Simulation summary

## cobalt metal [Fm3̄m], foreign Sn atom on the (111) crystal face, Sn dopant occupying a surface Co lattice site at the step foot, one dopant per 7.3 Å step length, non-reconstructed (332) vicinal slab, 11.3 Å terraces, close-packed B-step with a triangular microfacet
r²SCAN+rVV10 on rescaled PBEsol geometries results
local magnetic moment on Sn: 0.1 μ_B